Computed values

r2SCAN-D4//ωB97X-D3(BJ) predicts that the process e⁻ + SnCl<sub>4</sub>(NH<sub>3</sub>) → SnCl<sub>4</sub>⁻ + NH<sub>3</sub> (DEA, gas phase) (remark: not checked against measurements) has a thermochemical threshold at 0 K of -1.93 eV.

rev-vdW-DF2 on r2SCAN+rVV10 geometries gives lone Na atom on a substrate-free pristine 1T-PtSe<sub>2</sub> single layer (remark: not checked against measurements) an energy barrier for passing through the monolayer from the landing site of 3.79 eV.

HSE06 on r2SCAN geometries predicts that a Ga atom (bonded to 4 O; 3.72 Å from the defect) at an O vacancy (charge +2; the missing O was bonded to 2 In, 1 Ga and 1 Zn; nearest metals Ga at 2.0 Å, In at 2.1 Å, In at 2.5 Å, Zn at 2.6 Å and Zn at 3.2 Å) in amorphous 4:2:3 indium-gallium-zinc oxide (remark: such values missed their lab check; a learned potential made the glass) has a NQCC C_Q for Ga-71 of 9.5 MHz.

transition-state theory on optB88-vdW//r2SCAN+rVV10 (no better than guessing on published processes) predicts that the initial uptake of bis(ethylcyclopentadienyl)ruthenium after the inhibitor trimethoxy(propyl)silane (100 Pa; a layer with a one-molecule gap in each cell wherever it stays) on amorphous WO3 with 4.1 OH per nm² (a model of tungsten's native oxide) versus methylated amorphous SiO2 (a model of SiOCH), with 2.8 Si-CH3 and 1.4 OH per nm² (precursor at 10 Pa) (remark: r2SCAN+rVV10 missed its lab check on sticking probabilities; first steps on ideal surfaces, not a film's selectivity; one patch of a glass that a learned potential made; the slab may have a lower form; this approach missed its lab check on selectivity; uptake on SiOCH may be too high; uptake on oxidised W is rough) has a decimal log of the ratio of uptake rates on oxidized W and on SiOCH at 250 °C of 8.6 and a decimal log of the ratio of uptake rates on oxidized W and on SiOCH at 350 °C of 7.3.